DFT results

With r²SCAN+D3(BJ)-ATM+SOC, we obtain for orthorhombic HgCdTe₂ [Pmc2₁, no. 26] (remark: doubtful: the gap is so narrow that the bands may be crossed or inverted) a computed minimum direct band gap of 0.091 eV.
Calculations on cubic Sn₆SiO₈ [F-43m, no. 216] (shear strain of +2.25% between the [110] and [001] directions) with r²SCAN+D3(BJ)-ATM yield a computed minimum direct band gap of 2.241 eV.
Calculations on orthorhombic SrCuH₃ [Cmc2₁, no. 36] (P = 2.5 GPa) with HISS yield a computed minimum direct band gap of 2.519 eV.
With HSE06, we obtain for Na5H4Cl [Immm] a computed minimum direct band gap of 4.930 eV, a Voigt–Reuss–Hill shear modulus of 17.20 GPa, a Young's modulus (Voigt–Reuss–Hill average) of 41.50 GPa, a Poisson's ratio (Hill) of 0.206, a polycrystalline longitudinal elastic wave velocity vl of 5.421 km/s and a speed of sound (shear waves, polycrystal) of 3.298 km/s.